Calculated properties

## tetragonal rutile tin dioxide, platinum-for-tin substitution, charge +1, spin 1/2, about D2h symmetry, nucleus: Pt with 6 O at 1.94 to 2.00 Å, part of the defect and with the most spin
DD-PBE0 on HSE06 geometries results
remark: transition-metal guests' couplings missed their lab check; much of the isotropic part may be the PAW potential's error; the orbital term is left out, and may be large
isotropic hfcc for ¹⁹⁵Pt: -571 MHz

## wurtzite gallium nitride, interstitial platinum, charge +1, spin 1/2, about C1 symmetry, nucleus: Pt with 3 N at 1.95 to 2.45 Å and 5 Ga at 2.23 to 2.67 Å, part of the defect and with the most spin
PBEsol on HSE06 geometries results
remark: transition-metal guests' couplings missed their lab check; much of the isotropic part may be the PAW potential's error; the orbital term is left out, and may be large
isotropic hfcc for ¹⁹⁵Pt: -446 MHz